Computed values

rhombohedral Sr$_{6}$CaSn(BO$_{3}$)$_{6}$ [R-3, #148], for T = 600 K; r²SCAN; κ$_{lat}$ 1.1 W/m-K; lattice thermal conductivity κ$_{pure}$ of isotopically pure material 1.1 W/m-K; κ$_{L}$ at 100 nm grain size 1.0 W/m-K; lattice heat diffusivity 0.38 mm²/s; C$_{V}$/V 2.85 MJ/(m³ K); heat-capacity-weighted relative anharmonic linewidth (% of phonon frequency) 6.8